DFT results

| Compound | Symmetry | System | Functional | Lowest zone-center optical phonon frequency (negative if imaginary) [cm-1] |
|---|---|---|---|---|
| gray As | R-3m | -1.2% uniaxial strain along [1-100] | SevenNet-l3i5+D3(BJ) (machine-learned potential) | 170.2 |
| GaAl2As3 | P3m1 | -1.6% uniaxial strain along [1-100] | GGA-PBEsol | 58.76 |